Computed values

* LiY₂MnS₅ in Cmc2₁, orthorhombic: r2SCAN meta-GGA mean-field transition temperature TMF 299 K, paramagnetic Curie temperature θp -209 K, magnon bandwidth W 44 meV, maximum spin-wave velocity 23 km s⁻¹
* double perovskite Cs₂NaHoCl₆: r²SCAN+rVV10 K/μ 1.72, longitudinal wave speed cL 3.46 km s⁻¹, sound velocity vT (shear mode) 1.98 km s⁻¹, vm 2.20 km s⁻¹, Debye temp. 211 K, amorphous limit of the lattice thermal conductivity 0.43 W/mK
* RhPt7Cu4 in P-3m1: r2SCAN meta-GGA total magnetic moment per atom 0.1 μ_B/atom
* Ca₃Cu₃(AsO₄)₄ in C2, monoclinic: HSE06 hybrid DFT magnitude of the largest Cu magnetic moment within atomic spheres 0.77 Bohr magnetons